Calculated properties

orthorhombic Hg1 Mg1 S4 Se4 Zn6 [Fmm2]
functional: LDA
remark: doubtful: it includes the strain energy of another functional's geometry
formation energy referenced to the Pmm2 phases of HgZn3S2Se2 and MgZn3S2Se2: -0.866 meV atom⁻¹